Nb2MoSiGe in Pmc2_1 was studied in SCAN (remark: doubtful: it includes the strain energy of another functional's geometry), where its mixing enthalpy with respect to P4/mbm Nb2MoSi2 and P4/mbm Nb2MoGe2 equals 2.730 meV per atom.